First-principles data

With DFT (PBEsol), we obtain for SbAlNAs [P3m1] (remark: doubtful) a density of states within about 0.4 eV of the Fermi level of 0.130 states/eV per atom.

Calculations on ordered Ba0.5Sr0.5PtAs [P-3m1] (1 + 1 superlattice) with DFT-LDA yield an energy of formation of -1.00 eV/atom.

Calculations on Pd2PbGe (palladium lead germanide) [Pmn21] with DFT-LDA yield an energy of formation of -0.39 eV/atom.

With Stillinger-Weber (force field), we obtain for ordered ZnS0.5Te0.25Se0.25 [I-42m] an elastic constant C44 of 41.64 GPa, a highest zone-centre vibration of the computed cell of 430.4 cm⁻¹, a Poisson's ratio (Hill average) of 0.313, a longitudinal speed of sound in a polycrystal of 5.140 km/s, a transverse speed of sound in a polycrystal of 2.681 km/s and an elastic Debye temperature of 314.8 K.

Calculations on a sheet of HgGeSe2 (two layers, parallel, Se over Se) with DFT (r2SCAN) (remark: doubtful: the smearing may have much effect on the result) yield an electron affinity of 5.71 eV.

Calculations on ordered GeTe0.5S1.5 [C2] with DFT (PBE) yield a mean electron mass of 0.88 m_e.

With PBE+rVV10L, we obtain for a sheet of ZrS2 (zirconium sulfide) (two layers, turned 180°, S over S) an electron affinity of 5.46 eV.

Calculations on a sheet of WTe2 with rev-vdW-DF2 yield an ionization energy of 4.91 eV.